Within ωB97M-V//ωB97X-D3(BJ), the formation of F⁺ and SbHF by cleavage of the rearranged molecular ion SbHF₂⁺ in the gas phase (remark: not checked against measurements) is found to have a ΔE_diss(0 K) of 12.84 eV. Within ωB97M-V//ωB97X-D3(BJ), gas-phase fragmentation of the RuO₂I⁻ anion to I⁻ and neutral RuO₂ (remark: not checked against measurements; unsure, as CCSD(T) disagrees) is found to have a ΔE_diss(0 K) of 2.56 eV. the gas-phase dissociation Cu(NH2)(acac)⁻ → Cu(acac)⁻ + NH2 (acac: acetylacetonato) was studied in ωB97M-V//ωB97X-D3(BJ) (remark: not checked against measurements; the double hybrid and the other functionals disagree), where its ΔE_diss(0 K) equals 3.59 eV. the splitting of IrBr(CO)₂⁺ in vacuum into neutral IrBr(CO) and the CO cation was studied in ωB97M-V//ωB97X-D3(BJ) (remark: not checked against measurements; includes a large, rough spin-orbit shift), where its ΔE_diss(0 K) equals 7.32 eV. the gas-phase dissociation Zn(OEt)⁺ → Zn⁺ + OEt was studied in ωB97M-V//ωB97X-D3(BJ) (remark: not checked against measurements; a structure keeps a stray imaginary mode; the ion is at best metastable), where its ΔE_diss(0 K) equals 2.34 eV. the gas-phase dissociation Si(OMe)3(StBu)⁺ → Si(OMe)2(StBu) + OCH3⁺ (rearranged) was studied in ωB97M-V//ωB97X-D3(BJ) (remark: not checked against measurements), where its ΔE_diss(0 K) equals 4.11 eV. Within ωB97M-V//ωB97X-D3(BJ), the dissociation of ZrCl₄(OH₂)⁺ into ZrCl₄⁺ and H₂O in the gas phase (remark: not checked against measurements) is found to have a ΔE_diss(0 K) of 1.77 eV. the dissociation of gas-phase RuO(OH)₂⁺ into Ru(OH)₂⁺ and O was studied in ωB97M-V//ωB97X-D3(BJ) (remark: not checked against measurements; a ground state's spin is unsure), where its ΔE_diss(0 K) equals 3.85 eV.